crystal & space group & theory & magnetic moment [μB per atom] \\
\hline
Nb2S3 & Pnma, no. 62 & r2SCAN & 0.00 \\